Simulation summary

Crystal  System  Theory  Remark  Core-level Hf 4f7/2 binding-energy shift (relative to the substrate's own line) [eV]
surface-hydroxylated m-HfO2(-111) (2.3 OH_t and 2.3 OH_br per nm²)  Hf atom (in C6H17HfN2; bonded to H and 2 N, and to 2 O of the surface) of the adsorbed product of the step O-Hf(NEtMe)3* → O-HfH(NEtMe)2* + MeN=CHMe (earlier: Hf(NEtMe)4 binds at O-H and loses NEtMe as HNEtMe), coverage 0.76 per nm²  HSE06 ΔSCF on r²SCAN+rVV10 geometries  its lab check passed, but had no case like this; the product may have lower forms; less sure for a transition metal in a compound  -0.77